CdNa₂Se₄Sn [I4̄], fixed Na₂MnSnSe₄ cell by DFT (PBEsol) → ⟨dNN⟩ 2.615 Å, mean distance d_avg of the 4 nearest atoms from the Cd site 2.602 Å
V7Pd9 [I4/mmm], on the lattice of Mn7Pd9 by DFT (r2SCAN) → ⟨dNN⟩ 2.687 Å, mean distance d_avg of the 12 nearest atoms from the V site 2.754 Å
Cu₄HgZn₃Zr₈ [Immm], fixed Zr₈Au₄Zn₃Hg cell by DFT (PBEsol) → ⟨dNN⟩ 2.915 Å, mean distance d_avg of the 12 nearest atoms from the Cu site 2.978 Å
O₄TaTi [I4̄m2], +1.6% biaxial strain parallel to (001), zero out-of-plane strain by DFT (r2SCAN) → ⟨dNN⟩ 2.005 Å, shortest center-to-vertex distance in the Ta coordination polyhedron 1.979 Å, maximum distance from Ta to its first-shell neighbors 2.023 Å
MgRu₄Ti₃ [R3̄m], +2% biaxial strain parallel to (0001), zero out-of-plane strain by DFT (r2SCAN) → ⟨dNN⟩ 2.616 Å, shortest center-to-vertex distance in the Ru coordination polyhedron 2.552 Å, maximum distance from Ru to its first-shell neighbors 3.089 Å
Au₂GaPb₂ [Cmc2₁], uniaxial ε_[100] = -2.25%, ε⊥ = 0 by DFT (r2SCAN) → ⟨dNN⟩ 2.692 Å, shortest center-to-vertex distance in the Ga coordination polyhedron 2.567 Å, maximum distance from Ga to its first-shell neighbors 3.400 Å
InMnRh₂ [P4/mmm], +2% biaxial strain parallel to (001), zero out-of-plane strain by DFT (r2SCAN) → ⟨dNN⟩ 2.726 Å, shortest center-to-vertex distance in the In coordination polyhedron 2.777 Å, maximum distance from In to its first-shell neighbors 3.193 Å
FrAg2CuTe2 [C2/m], on the lattice of FrAg2CuSe2 by hybrid DFT (HSE06) → ⟨dNN⟩ 2.733 Å, mean distance d_avg of the 3 nearest atoms from the Te site 2.588 Å
CoPd₅Pt₆ [Cmmm], fixed CoPt₆Ni₅ cell by DFT (PBEsol) → ⟨dNN⟩ 2.579 Å, mean distance d_avg of the 12 nearest atoms from the Pd site 2.637 Å
F₆GaKNi [P312], two-up, one-down spin sequence by DFT (PBEsol) → ⟨dNN⟩ 2.005 Å
As₂V₃ [P4/m], -4.5% biaxial strain parallel to (110), zero out-of-plane strain by DFT (PBEsol) → ⟨dNN⟩ 2.379 Å, shortest center-to-vertex distance in the As coordination polyhedron 2.324 Å, maximum distance from As to its first-shell neighbors 2.651 Å
TaZr₅ [P6̄2m], fixed Ti₅Ta cell by DFT (r2SCAN) → ⟨dNN⟩ 2.864 Å, mean distance d_avg of the 12 nearest atoms from the Zr site 2.917 Å
Sc5GaN6 [C2/m], +3% biaxial strain in the (001) plane, other dimensions held by hybrid DFT (HSE06) → ⟨dNN⟩ 2.260 Å, shortest center-to-vertex distance in the Sc coordination polyhedron 2.254 Å, maximum distance from Sc to its first-shell neighbors 2.302 Å
CaCu₄O₄Sr [I4̄m2], applied [100]–[001] shear of +2.25% by hybrid DFT (HSE06) → ⟨dNN⟩ 1.949 Å
hafnium pentatelluride (HfTe₅) [Cmcm], uniaxial ε_[100] = -4.5%, ε⊥ = 0 by r2SCAN+D3(BJ) → ⟨dNN⟩ 2.866 Å, shortest center-to-vertex distance in the Hf coordination polyhedron 2.907 Å
BiGeSe [C2/m], fixed GeSbSe cell by r2SCAN+D3(BJ) → ⟨dNN⟩ 2.506 Å, mean distance d_avg of the 3 nearest atoms from the Bi site 2.823 Å